DFT results

At the r2SCAN+D3(BJ) level, AuNO$_{2}$F$_{6}$ [P2/m] (at 1.5 GPa) shows a distance from gold to the furthest atom in its first coordination sphere of 1.907 Å and a volumetric change of -6.053 %.